## Ba2AgScO4 (space group P4/mmm)
r2SCAN results
Ag phonon band center: 120 cm^-1
Ba phonon band center: 100 cm^-1
Sc phonon band center: 291 cm^-1
O phonon band center: 347 cm^-1

## ordered In0.125Ga0.875As (space group F-43m)
r2SCAN results
thermal expansion contribution to the band gap temperature coefficient at room temperature: -0.12 meV/K
lattice expansion contribution to the zero-point renormalization of the band gap: -27 meV
thermal expansion contribution to the band gap renormalization at room temperature (including zero-point expansion): -45 meV

## DyRh2Si2 (space group I4/mmm)
r2SCAN results
resistivity ρ at 300 K: 18.0 micro-ohm cm

## Ag2BiO3 (space group Pnn2)
r2SCAN results
remark: without LO-TO splitting
highest Γ-point phonon frequency: 511 cm^-1